DFT results

## fivefold site on the (100) surface of ScF3, reaction Sc* + 3 F* + 2 HBr(g) → Sc vacancy + ScFBr2(g) + 2 HF(g) at a top Sc atom (originally bonded to 5 F), 1.62 nm² cell
RPBE//r2SCAN+rVV10 results
remark: r2SCAN+rVV10 missed its lab check on which materials etch; the vacancy's form may be peculiar to r2SCAN+rVV10
overall reaction energy per atom removed: 4.90 eV

## TiCl4 adsorbed on the clean m-ZrO2(-111) surface, coverage 0.75 per nm², intact
RPA@PBEsol//r2SCAN+rVV10 results
remark: not checked against measurements
adsorption energy (negative if bound): -2.83 eV

## amorphous InGaZnO4 (a-InGaZnO4), O atom (bonded to 1 In, 1 Ga and 2 Zn at 1.90 to 2.17 Å) (the higher in coupling of 2 such), defect-free, quenched sample 5
r2SCAN with semicore states results
remark: such values missed their lab check; a learned potential made the glass
quadrupole coupling C_Q of ¹⁷O: -2.88 MHz

## amorphous In-Ga-Zn-O (In:Ga:Zn = 10:1:1), O atom (bonded to 3 In and 1 Zn; 3.24 Å from the defect) at interstitial H (charge -1; as H on metal; nearest metals In at 1.8 Å, In at 2.1 Å, Ga at 2.9 Å, In at 3.6 Å and In at 3.7 Å)
r2SCAN results
remark: not checked against measurements; a learned potential made the glass; usually not the lowest form at this charge; without the cell's charged background, about 0.2 eV higher per unit of positive charge; with the core hole its sign may differ
initial-state O 1s binding-energy shift (relative to its element's mean in the defect-free film): -0.26 eV
initial-state O 1s binding-energy shift (relative to the same atom without the defect): 0.26 eV

## HfO2/SiO2 on Si0.75Ge0.25(001) pseudomorphically strained to Si, Si atom (bonded to 2 Si at 2.34 Å and 2 Ge at 2.38 to 2.39 Å; 3.3 Å from the defect's centre; 7.2 Å into the Si0.75Ge0.25 from the Si0.75Ge0.25/SiO2 interface at the channel's upper face) at interstitial H (charge +1; 6.6 Å into the Si0.75Ge0.25 from the Si0.75Ge0.25/SiO2 interface at the channel's lower face) in a stack
HSE06 ΔSCF results
remark: atoms' shifts narrowly missed their lab check; one small model of the interface; the alloy is an ordered stand-in; the frozen core made Si's shifts 12% too large in test molecules
core-level Si 2p binding-energy shift (relative to the same atom without the defect): 0.39 eV

## wurtzite GaN (P63mc), complex formed by an aluminum-on-gallium substitution and the fluorine interstitial (Al_Ga–F_i), charge +1, Cs symmetry, atom: the defect's F, with 1 N and 1 Al as neighbours
r2SCAN results
single-atom (Einstein) wavenumber (stiffest axis, with all other atoms held): 619 cm-1
single-atom (Einstein) wavenumber (middle axis, with all other atoms held): 256 cm-1
single-atom (Einstein) wavenumber (softest axis, with all other atoms held): 120 cm-1

## TaC (Fm-3m), randomly placed C vacancies, 5.8 per 100 lattice sites, or 12% of the C sites
PBEsol results
root-mean-square displacement of the atoms from their lattice sites: 0.04 Å
largest principal strain against the perfect crystal at equal volume (in any cell, uncertain by up to 2 points): 0.2 %

## dissociation of adsorbed SiCl2(CH3)2 into adsorbed SiCl(CH3)2 and Cl on Ru(0001)
RPBE//rev-vdW-DF2 results
remark: the reactant is unbound in this method, so this means little
activation barrier from the adsorbed reactant: 0.72 eV

## gas-phase DEA process e⁻ + V(OH) → V + OH⁻
ωB97M-V//ωB97X-D3(BJ) results
remark: not checked against measurements; a ground state's spin is unsure
thermochemical threshold energy at 0 K: 2.59 eV

## zinc-blende AlP, fluorine-on-phosphorus substitution (F_P), neutral, F relaxed off the site, like an interstitial beside a vacancy, 1e20 defects/cm³
r2SCAN + T-matrix and Boltzmann transport results
remark: this method missed its lab check
mean phonon-defect scattering rate from the mass change alone (1 THz): 0.0064 ns⁻¹
mean phonon-defect scattering rate from the mass change alone (1.5 THz): 0.034 ns⁻¹
mean phonon-defect scattering rate from the mass change alone (2 THz): 0.12 ns⁻¹
mean phonon-defect scattering rate from the mass change alone (3 THz): 0.81 ns⁻¹
mean phonon-defect scattering rate from the mass change alone (4 THz): 4.0 ns⁻¹
mean phonon-defect scattering rate from the mass change alone (6 THz): 9.1 ns⁻¹

## gaseous Ir(CNMe), name: (methyl isocyanide)iridium
CCSD(T)//ωB97X-D3(BJ) results
remark: not checked against measurements; includes a large, rough spin-orbit shift
vertical electron affinity: 0.52 eV
adiabatic electron affinity: 1.12 eV
anion vertical detachment energy: 1.34 eV

## initially bare Pt(110), after adsorbing 1.1 Cl per nm², reaction HCl(g) → Cl(surface) + 1/2 H2(g), 0.87 nm² cell
RPBE//r2SCAN+rVV10 results
remark: r2SCAN+rVV10 missed its lab check; its electronic state is in doubt; r2SCAN+rVV10's magnetism here may be an artefact
mean reaction energy (from zero up to this coverage): -0.69 eV

## gaseous BF3(NH3), name: amminetrifluoroboron
binary-encounter-Bethe (BEB) theory on Hartree-Fock orbitals with an ωB97M-V threshold results
remark: not checked against measurements; its ionization threshold is unsure
total electron-impact ionization cross section at 15 eV: 0.0759 Å²
total electron-impact ionization cross section at 20 eV: 0.687 Å²
total electron-impact ionization cross section at 30 eV: 2.86 Å²
total electron-impact ionization cross section at 50 eV: 5.34 Å²
total electron-impact ionization cross section at 70 eV: 6.42 Å²
total electron-impact ionization cross section at 100 eV: 6.92 Å²

## Si (Fd-3m), interstitial W at the Frank partial of interstitial type, Burgers vector 1/3⟨111⟩, line along ⟨110⟩, fault plane (111), core structure: 5/7 ring, with every atom fourfold, one defect per 15.4 Å of line
HSE06 on r2SCAN geometries results
remark: the same calculation in r2SCAN missed its lab check
binding energy to the dislocation (positive if they attract, charge 0): 1.42 eV

## the reaction SiCH3* → CH3* + Si* on Si-terminated tetragonal MoSi2(112)
harmonic transition-state theory on optB88-vdW//rev-vdW-DF2 results
remark: the same calculation in rev-vdW-DF2 missed its lab check on barriers
log10 of the backward rate constant in s⁻¹ (300 °C, per site at unit coverages): 0.0

## β-Si3N4 (0001) with surface densities of 6.0 nm⁻² for NH2 and 6.0 nm⁻² for NH, S atom (bonded to N and Si of the surface; accepting an H bond from N) of reacted atomic S (turned into H2NS (with NH2 from the slab, on Si)), coverage 0.67 per nm²
HSE06 ΔSCF on r2SCAN+rVV10 geometries results
remark: its lab check passed, but had no case like this; other products may be lower
core-level S 2p3/2 binding energy (from the vacuum level of the adsorbate-free surface, calibrated to one measured line): 166.84 eV

## HF-mediated Ga–P bond scission in the GaP model cluster Ga(OH)2(H2O)-PH2 in water, 3 further explicit waters, etchant at 1 mol/L, a path on which the metal first binds the new group
PBE0-D3(BJ)/SMD//B3LYP-D4 results
remark: this method missed its lab check; in ωB97M-V/SMD it lies below a neighboring minimum, so is no barrier from that side; includes the metal's uptake of water; the metal may hold too few waters
Gibbs energy of the third transition state relative to the separated reactants (Ga-P breaks, 25 °C): -9.8 kJ/mol

## L12 ZrIr3, averaged over orientations, single crystal with fully diffuse surfaces
RPBE + a Boltzmann size-effect model results
remark: not checked against measurements; its bulk resistivity comes from a calculation that missed its lab check
square-wire resistivity at 295 K (5 nm wide): 28.1 μΩ cm
square-wire resistivity at 295 K (10 nm wide): 19.7 μΩ cm
square-wire resistivity at 295 K (20 nm wide): 15.3 μΩ cm
square-wire resistivity at 295 K (50 nm wide): 12.7 μΩ cm

## Sc/Ta co-substituted Pca2₁ ZrO2 (Sc on 6.25% of cation sites, Ta on 6.25% of cation sites), stress-free, one quasi-random Zr28Sc2Ta2O64 cell
LDA results
remark: not checked against measurements
mean optical permittivity: 5.53

## dissociation step *Rh(PF3)3 → *Rh(PF3)2 + *PF3 on the (111) facet of Rh
optB88-vdW//rev-vdW-DF2 results
remark: this method puts whole depositions too far uphill; a bond is so stretched that an adsorbate may be little more than its pieces
reaction energy (each species adsorbed separately): -0.18 eV

## the gas-phase dissociative ionization e⁻ + Ru(C2H4)(CO)2 → Ru(CO)2⁺ + C2H4 + 2 e⁻
r2SCAN-D4//ωB97X-D3(BJ) results
remark: not checked against measurements
thermochemical threshold energy at 0 K: 9.33 eV

## Ru_Si in CoSi(100) (Co/Si-terminated, site depth 0.6 Å)
RPBE on rescaled rev-vdW-DF2 geometries results
remark: the same calculation in rev-vdW-DF2 missed its lab check on pure metals
segregation energy (from the like site 4.4 Å deep, negative if this site is favored): -0.67 eV

## wurtzite GaN with In on 16.7% of the cation sites, (0001) film at -3% biaxial strain, one quasi-random Ga40In8N48 cell
r2SCAN+rVV10 results
density: 6.639 g/cm³
effective polar phonon frequency (perpendicular to c): 572 cm-1
effective polar phonon frequency (along c): 547 cm-1

## HfZrO4 (Pc), vacancy of O, on the O site with 2 Hf + 2 Zr neighbours at a mean 2.19 Å, net spin 0 μB at charge 0 and 1 μB at charge -1, in a metastable form at charge 0
r2SCAN + one-dimensional multiphonon theory with HSE06 coupling results
remark: from an extrapolated curve; near or past the s-wave limit, so it only shows fast capture; such values missed their lab check badly, and real capture can be far faster
direct multiphonon capture cross-section at 300 K (electron capture at charge 0): 2.1e-15 cm²

## Zn in place of one Si atom in the top plane of the Si-terminated MnP-type RhSi(011) surface, axes b < a < c
rev-vdW-DF2 results
height of Zn above the clean surface's top atoms: 0.30 Å
displacement of Zn from the lattice site: 0.31 Å
distance from Zn to the nearest Rh: 2.53 Å
distance from Zn to the nearest Si: 2.63 Å
Bader charge of Zn: 0.32 e
largest displacement of a host atom: 0.12 Å

## dissociative attachment process e + SiHF2Br → F + SiHFBr⁻ in the gas phase
ωB97M-V//ωB97X-D3(BJ) results
remark: not checked against measurements
thermochemical threshold energy at 0 K: 4.47 eV

## a-SiO2 with 4.1 surface OH sites per nm², gain peak (mostly the antisymmetric deformation of CH3 bonded to O) in the infrared difference spectrum (after less before, reacting groups only, field normal to the surface, 20 cm-1 line width) of the step O-H* + SiPh(OMe)3 → O-SiPh(OMe)2* + MeOH, 1.5 nm² cell
r2SCAN+rVV10 results
remark: such values missed their lab check in r2SCAN+rVV10; one small patch, and a learned potential made the glass; the product may have lower forms
harmonic wavenumber: 1488 cm-1

## polar orthorhombic (Pca21) Hf0.5Zr0.5O2 with Ga on 6.25% of the cation sites and compensating vacancies on 1.56% of the O sites, (001) film at +2% biaxial strain, one quasi-random Hf15Zr15Ga2O63 cell
r2SCAN+rVV10 results
density: 7.855 g/cm³
effective polar phonon frequency: 273 cm-1

## bare (111) surface of cubic bixbyite In2O3, Cl atom (in Cl3Hf; bonded to Hf; Cl-Hf 2.37 Å) of the adsorbed product of the step HfCl4 → HfCl3* + Cl*, coverage 0.56 per nm²
r2SCAN+rVV10 results
remark: the product may have lower forms
height above the adsorbate-free surface's top heavy atom: 2.8 Å

## Rh2Si (Pnma), (100) surface, outer planes as cut: Rh/Rh/Rh/Si at depths of 0.0/0.3/1.0/1.3 Å, axes: 5.5 × 3.9 × 7.4 Å
r2SCAN+rVV10//rev-vdW-DF2 results
remark: not checked against measurements
surface energy (at mid-range chemical potentials): 2.89 J/m2

## amorphous Ga2O3 (a-Ga2O3), O atom (bonded to 3 Ga; 3.39 Å from the defect) (the lower in coupling of 2 such) at an O vacancy (charge 0; the missing O was bonded to 3 Ga; nearest metals Ga at 1.7 Å, Ga at 1.9 Å, Ga at 3.1 Å, Ga at 3.2 Å and Ga at 3.7 Å)
r2SCAN results
remark: such values missed their lab check; a learned potential made the glass; includes a lasting rearrangement of the glass
quadrupole coupling C_Q of ¹⁷O: 4.94 MHz
field-gradient asymmetry η: 0.72

## reaction Si(CH3)3(N(C(CH3)(NCH3))(CH3))* → Me-amd* + Si(CH3)3* on Ir(111), Me-amd: N,N'-dimethylacetamidinate
rev-vdW-DF2 results
remark: not checked against measurements
reaction energy (each species adsorbed separately): -1.03 eV